Calculated properties

compound; symmetry; method; remark; formation energy [eV/atom]
rhombohedral Al1 Mn1 S1 Sb1; No. 160; PBEsol; not the ground state; -0.23
TiTa2Mo; Immm; RPA@r2SCAN; -; -0.04
rhombohedral Nb2 O8 Pb3; No. 166; HSE06; -; -1.99
orthorhombic Ga1 Ti5; No. 65; MACE-MPA-0 (machine-learned potential); -; -0.20